Simulation summary

Task: estimate the optB88-vdW//rev-vdW-DF2 result for C2H2/CoSi2(111) (Si-terminated) (remark: the same calculation in rev-vdW-DF2 missed its lab check on binding energies).
Answer: harmonic Gibbs free energy of adsorption at 10 Pa and 200 °C -1.08 eV, harmonic Gibbs free energy of adsorption at 10 Pa and 300 °C -0.82 eV and harmonic Gibbs free energy of adsorption at 10 Pa and 400 °C -0.56 eV

Q: What does CCSD(T)//PBE0-D3(BJ) give for the gas-phase reaction PH2(OEt) → PH2 + OEt (remark: not checked against measurements)?
A: The DH_298 (bond dissociation enthalpy) is 334.1 kJ/mol.

Task: estimate the ωB97X-D3(BJ) result for gaseous PbMe⁺ (singlet, cation of: methyllead).
Answer: zero-point energy 0.936 eV, smallest harmonic wavenumber 515 1/cm and largest harmonic wavenumber 3144 1/cm

Q: What does LAK + Landauer transport give for the fcc Ag bicrystal boundary of Σ3 asymmetric tilt type, (110)∥(114), tilt axis [1-10] (remark: the same calculation in r2SCAN missed its lab check)?
A: The RA is 0.0908 fΩ m², the ⟨R⟩ for electrons impinging from the (110) grain is 9.38 %, the ⟨R⟩ for electrons impinging from the (114) grain is 5.55 % and the Landauer G/A is 0.8222 ×10¹⁵ S/m².